First-principles data

Q: What does r²SCAN+rVV10 with HSE06 band edges give for the TaB(010)/orthorhombic perovskite BaTiO3(100) interface (remark: this method failed a lab check: a barrier's change between two metals on one substrate)?
A: The n-SBH is 0.22 eV and the p-SBH is 3.30 eV.

Q: What does r²SCAN+rVV10 with HSE06 band edges give for Nb(110) deposited on YF3(010) (β-YF3 type)?
A: The n-SBH is 3.30 eV.

Q: What does r²SCAN with HSE06 band edges give for ZnO(10-10) with a HfRh3 overlayer (remark: this method failed its lab check)?
A: The n-SBH is -0.31 eV and the p-SBH is 2.81 eV.

Task: estimate the r²SCAN+rVV10 with HSE06 band edges result for the NiSb2(110)/Y2Si2O7(010) interface (remark: this method failed a lab check: a barrier's change between two metals on one substrate).
Answer: n-SBH 3.11 eV and p-SBH 3.50 eV

Task: estimate the r²SCAN with HSE06 band edges result for InP(110) with a TaB overlayer (remark: this method failed its lab check).
Answer: n-SBH 0.35 eV and p-SBH 0.99 eV

Task: estimate the r²SCAN+rVV10 with HSE06 band edges result for TiN(001) deposited on PbWO4(101) (scheelite type).
Answer: n-SBH 0.90 eV

Q: What does r²SCAN+rVV10 with HSE06 band edges give for the TiGa3(001)/K2Se3(010) interface (remark: this method failed a lab check: a barrier's change between two metals on one substrate)?
A: The n-SBH is 0.19 eV and the p-SBH is 1.29 eV.

Task: estimate the r²SCAN+rVV10 with HSE06 band edges result for the Sb2Te(0001)/CaMg2As2(0001) interface (remark: this method failed a lab check: a barrier's change between two metals on one substrate).
Answer: n-SBH 1.79 eV and p-SBH 0.05 eV

Task: estimate the r²SCAN with HSE06 band edges result for RhGe on GaN(0001) (remark: this method failed its lab check).
Answer: n-SBH 0.75 eV and p-SBH 2.40 eV

Task: estimate the r²SCAN+rVV10 with HSE06 band edges result for the CoAl(111)/hexagonal BN(0001) interface (remark: this method failed a lab check: a barrier's change between two metals on one substrate).
Answer: n-SBH 2.85 eV and p-SBH 2.67 eV

Q: What does r²SCAN+rVV10 with HSE06 band edges give for the Nb4N5(100)/V2MoO8(010) interface (remark: this method failed a lab check: a barrier's change between two metals on one substrate)?
A: The n-SBH is -0.14 eV and the p-SBH is 2.09 eV.

Q: What does r²SCAN with HSE06 band edges give for ZnSe(001) with a HfPd3 overlayer (remark: this method failed its lab check)?
A: The n-SBH is 0.89 eV and the p-SBH is 1.40 eV.

Q: What does r²SCAN with HSE06 band edges give for Nb3Au2 on c-BN(001) (remark: this method failed its lab check)?
A: The n-SBH is 3.33 eV and the p-SBH is 2.45 eV.

Task: estimate the r²SCAN result for In-for-Ge/Si substitution at the Ti5Si3(0001)/Si0.5Ge0.5(111) heterointerface (1.88×10¹⁴ per cm²) (remark: another sort of site lies lower; an idealized interface; this method failed its lab check).
Answer: electron barrier height 0.53 eV and SBH for holes 0.07 eV

Q: What does r²SCAN+rVV10 with HSE06 band edges give for P63/mmc Cr2AlC(0001) on Fd-3m MgAl2O4(111) (remark: this method failed a lab check: a barrier's change between two metals on one substrate)?
A: The n-SBH is 2.18 eV and the p-SBH is 5.09 eV.

Q: What does r²SCAN with hybrid band edges give for Hf0.8Mg0.2O1.8 deposited on MoS2 monolayer (remark: a learned potential made the glass; this method failed its lab check)?
A: The electron injection barrier is 2.757 eV and the hole injection barrier is 1.343 eV.

Task: estimate the r²SCAN+rVV10 with HSE06 band edges result for the Mo(100)/AgLaOS(001) interface (remark: this method failed a lab check: a barrier's change between two metals on one substrate).
Answer: n-SBH 0.11 eV and p-SBH 2.28 eV

Task: estimate the r²SCAN with hybrid band edges result for B0.7Sc0.3O1.5 deposited on 4H-SiC (remark: a learned potential made the glass; this method failed a lab check: barrier for electrons).
Answer: electron injection barrier 1.803 eV

Q: What does r²SCAN+rVV10 with HSE06 band edges give for MoTe2 monolayer on a NbSe2 electrode (remark: this method failed a lab check: a barrier's change between two contacts, against spectra)?
A: The n-SBH is 1.36 eV and the p-SBH is 0.016 eV.

Task: estimate the r²SCAN+rVV10 with HSE06 band edges result for P63/mmc Ru(10-11) on 4H SiC(11-20) (remark: this method failed a lab check: a barrier's change between two metals on one substrate).
Answer: n-SBH 1.39 eV and p-SBH 1.75 eV

Q: What does r²SCAN+rVV10 with HSE06 band edges give for Rh(111) deposited on ScPO4(100) (zircon type)?
A: The n-SBH is 2.49 eV.

Task: estimate the r²SCAN+rVV10 with HSE06 band edges result for Rh(001) deposited on Li3PO4(010) (lithiophosphate type).
Answer: n-SBH 4.42 eV

Task: estimate the r²SCAN+rVV10 with HSE06 band edges result for the RuAl(110)/zinc-blende BN(110) interface (remark: this method failed a lab check: a barrier's change between two metals on one substrate).
Answer: n-SBH 3.32 eV and p-SBH 2.48 eV

Task: estimate the r²SCAN with HSE06 band edges result for Mo2B on 3C-SiC(001) (remark: this method failed its lab check).
Answer: n-SBH 0.51 eV and p-SBH 1.71 eV

Task: estimate the r²SCAN+rVV10 with HSE06 band edges result for the Y2BiO2(101)/Ta2O5(100) interface (remark: this method failed a lab check: a barrier's change between two metals on one substrate).
Answer: n-SBH 0.30 eV and p-SBH 4.39 eV

Task: estimate the r²SCAN+rVV10 with HSE06 band edges result for the YZn(100)/K2HgO2(001) interface (remark: this method failed a lab check: a barrier's change between two metals on one substrate).
Answer: n-SBH 0.89 eV and p-SBH 2.40 eV

Q: What does r²SCAN with HSE06 band edges give for Si(110) with a CaSi overlayer, with segregated Pt (remark: this method failed its lab check)?
A: The n-SBH is 0.66 eV and the p-SBH is 0.46 eV.

Task: estimate the r²SCAN with HSE06 band edges result for Si(111) with a LaRu2 overlayer (remark: this method failed its lab check).
Answer: n-SBH 0.56 eV and p-SBH 0.56 eV

Q: What does r²SCAN+rVV10 with HSE06 band edges give for the LaPb3(110)/SiC(110) (F-43m) interface (remark: this method failed a lab check: a barrier's change between two metals on one substrate)?
A: The n-SBH is 0.59 eV and the p-SBH is 1.63 eV.

Q: What does r²SCAN+rVV10 with HSE06 band edges give for Pm-3m HoHg(110) on R-3m Ca2PI(10-14) (remark: this method failed a lab check: a barrier's change between two metals on one substrate; 4f levels left out)?
A: The n-SBH is 0.46 eV and the p-SBH is 1.86 eV.

Task: estimate the r²SCAN+rVV10 with HSE06 band edges result for the Pt5Se4(001)/Si(110) interface (remark: this method failed a lab check: a barrier's change between two metals on one substrate).
Answer: n-SBH 0.54 eV and p-SBH 0.57 eV

Task: estimate the r²SCAN+rVV10 with HSE06 band edges result for the TaP(103)/NaInSe2(10-14) interface (remark: this method failed a lab check: a barrier's change between two metals on one substrate).
Answer: n-SBH 0.10 eV and p-SBH 1.69 eV